First-principles data

Task: estimate the RPBE on rescaled r2SCAN geometries result for interstitial Br diffusion in IrAl (#221) (remark: not checked against measurements; the real crystal is probably full of vacancies, unlike this ideal one; the small cell strains the interstitial, raising its energy; the small cell strains the saddle, raising its energy; the path seems to pass a lower site, so the real barrier is higher).
Answer: 3D migration energy barrier E_m without zero-point correction 0.94 eV and ZPE-corrected 3D migration barrier (ZPE from r2SCAN) 0.93 eV

Q: What does HSE06 ΔSCF on r2SCAN geometries give for an In atom (neighbours O at 2.13, 2.17, 2.19, 2.20 and 2.37 Å; H at 1.91 Å; nearest metal Zn at 2.75 Å; 1.91 Å from the defect) at interstitial H (charge -1; as H on metal; nearest metals In at 1.9 Å, In at 1.9 Å, In at 3.2 Å, In at 3.2 Å and In at 3.5 Å) in amorphous In-Zn oxide (In:Zn = 5:1) (remark: not checked against measurements; a learned potential made the glass; usually not the lowest form at this charge; includes a lasting rearrangement of the glass; without the cell's charged background, about 0.2 eV higher per unit of positive charge)?
A: The ΔE_B(In 3d) with respect to the pristine-film In average is 0.04 eV.

Task: estimate the harmonic transition-state theory on optB88-vdW//rev-vdW-DF2 result for the reaction ZrCpCl3* + H* → ZrCl3* + CpH* on Si-terminated ZrSi2(021) (axes c < a < b) (remark: the same calculation in rev-vdW-DF2 missed its lab check on barriers; the saddle is only one stage's, and another may be higher; DFT didn't follow the whole path).
Answer: log10 of the forward reaction rate per site in s⁻¹ at unit coverages and 200 °C -8.7, log10 of the forward reaction rate per site in s⁻¹ at unit coverages and 300 °C -4.8, log10 of the forward reaction rate per site in s⁻¹ at unit coverages and 400 °C -1.9 and log10 of the site-normalized backward rate constant in s⁻¹ at unit coverages, 300 °C -1.9

Q: What does HSE06 ΔSCF on r2SCAN+rVV10 geometries give for an N atom (bonded to 2 C and Al; accepting an H bond from O) of intact adsorbed Al(NMe2)3 on a-HfO₂ (6.7 OH/nm²) (surface coverage 0.84 nm⁻²) (remark: its lab check passed, but had no case like this; one small patch, and a learned potential made the glass; at best metastable, as a reacted form is lower)?
A: The E_B(N 1s) (adsorbate-free surface E_vac = 0, calibrated to one experimental line) is 402.92 eV.

Q: What does optB88-vdW//rev-vdW-DF2 give for the reaction Ru(hfac)2(CO)2* + O* → Ru(hfac)(CO)2* + CF3C(O)2CHC(CF3)O* on Ru(0001) precovered with 5.0 O per nm² (1.59 nm² cell, hfac: hexafluoroacetylacetonate) (remark: the same calculation in rev-vdW-DF2 missed its lab check on clean surfaces' barriers; only an estimate, as no saddle converged)?
A: The ΔE‡ from the separately adsorbed reactants is 2.30 eV.

Q: What does harmonic transition-state theory on optB88-vdW//rev-vdW-DF2 give for the reaction Rh(EtCp)(cod)* → Rh(cyclo[CH2CH2CHCHCH2CHCHCH])(EtCp)* + H* on Rh(111) precovered with 7.6 O per nm² (1.57 nm² cell, cod: 1,5-cyclooctadiene) (remark: the same calculation in rev-vdW-DF2 missed its lab check on clean surfaces' barriers; the layer has a lower arrangement that the search missed; the layer rearranges into a higher form than its reference, and a lower one may exist; the search may have missed a lower arrangement of the layer; any barrier to entering the layer is left out; may be too fast, as any rise to the separated fragments isn't counted)?
A: The log10 γ (reaction probability per gas-phase collision with the surface, no blocking by the layer, 300 °C) is -0.1.

Task: estimate the HSE06 result for La on Hf's site next to Y on Hf's site in HfZrO4 (Pc) (polar orthorhombic phase, Hf and Zr in alternate (001) planes, charge -1, spin 1/2, about C1 symmetry, nucleus: Y with 8 O at 2.15 to 2.94 Å, part of the defect, 2.22 Å from the atom with the most spin) (remark: this charge is never the stable one).
Answer: spin density integrated over the atom's Voronoi cell -0.007 electrons, s-orbital spin population in the atom's PAW sphere -0.002 electrons, p-orbital spin population in the atom's PAW sphere -0.003 electrons, d-projected spin magnetization within the atom's PAW sphere -0.008 electrons and f component of the site's PAW-sphere spin magnetisation 0.001 electrons

Task: estimate the ωB97X-D3(BJ) result for the initial complex formed between Ru(CH₂CHCH₂)₂ and Si₂H₆ in the gas phase before the oxidative-addition step that yields Ru(CH₂CHCH₂)₂(SiH₃)₂ (singlet spin state).
Answer: Si···Si separation for the bond broken by the reaction 2.34 Å, Mayer bond index of the scissile Si–Si bond 0.93, r(Ru–Si) for the shorter of the bonds formed in the reaction 2.33 Å, bond order from Mayer analysis of the shorter Ru–Si bond formed on going from reactants to products 0.78, Ru–Si bond length (longer bond formed by the reaction) 3.75 Å and Mayer BO of the longer Ru-Si bond created by the reaction 0.05

Q: What does r2SCAN give for a-In-Al-Zn-O (In:Al:Zn = 3:1:2) containing an H_i defect (in charge state +1, bonded as H–O(In)3 with O–In distances 2.23, 2.26, 2.44 Å, next O 1.9 Å from H) (remark: a learned potential made the glass; this method's wavenumbers just missed their lab check)?
A: The harmonic O-H stretching frequency is 3502 cm⁻¹, the O-H bond length is 0.977 Å and the QTAIM charge of H is 0.59 e.

Task: estimate the HISS result for a Si-on-Al substitution complexed with a N monovacancy in wurtzite AlN (overall spin moment 0 μB when the defect charge is +2, 1 μB when it is +1) (remark: the pair isn't bound at some charges; this method missed its lab check).
Answer: E(2+/+) - E_VBM 3.70 eV and E_CBM - E(2+/+) 2.91 eV

Task: estimate the r2SCAN+rVV10 result for N/F anion-codoped Pca21 HfO₂, N on 3.12% and F on 3.12% of the anion sublattice (polar–spacer layer exchange pathway, uniform ferroelectric switching in a Hf₃₂O₆₀N₂F₂ supercell at zero stress) (remark: not checked against measurements; another path to the same state is lower).
Answer: polarization switching barrier 109.1 meV per formula unit

Task: estimate the r2SCAN+rVV10 result for GaAs(110) + 3.0 H/nm² (adsorbed on the bare surface) (1.35 nm² supercell) (remark: this method missed its lab check on level shifts).
Answer: ΔV_vac relative to the unmodified surface, referenced to the bulk-like potential in the slab interior -0.09 eV